{"compound": "BaGe2Se5", "space_group": "Fd-3m", "method": "r²SCAN+rVV10", "bulk modulus [GPa]": 29}